DFT results

Compound & Symmetry & Functional & Result \\
\hline
Nd$_{14}$Cu$_{2}$P$_{6}$S$_{7}$ & Pmmm & DFT (r2SCAN) & E$_{p}$,mid/E$_{p}$,max of the three principal plasma energies 0.95; solar-weighted absorptance of a planar surface 51 %; daylight transmittance at a film thickness of 10 nm 63 %; localized surface plasmon resonance quality factor −ε$_{1}$/ε$_{2}$ at 633 nm 0.05; reflectivity at 633 nm 32 %; difference in %R between polarizations (λ = 633 nm) 17 points \\
TlGa$_{3}$Al$_{4}$I$_{16}$ & P1 & DFT (r2SCAN) & magnetic moment per atom 0.00 Bohr magnetons per atom \\
Ag2AuTaTe4 & P-42m & r²SCAN+rVV10 & volume 31.3 Å³ per atom \\
Li15Cu9Ti8Ge4O36 & P-1 & r²SCAN+U & ΔH$_{f}$ -2.30 eV per atom \\